DFT results

crystal  symmetry  theory  result
CuPt$_2$  I4/mmm  SCAN  D(E) averaged from about 0.2 eV below to about 0.2 eV above E$_F$ 1.130 states/eV per atom; average band velocity magnitude at E$_F$ 3.773 10⁵ m/s
ZnCuY$_2$P$_2$O$_2$  P$\bar{4}$m2  r²SCAN  lowest ω$_{opt}$(Γ) (< 0 if imaginary) 58.76 cm⁻¹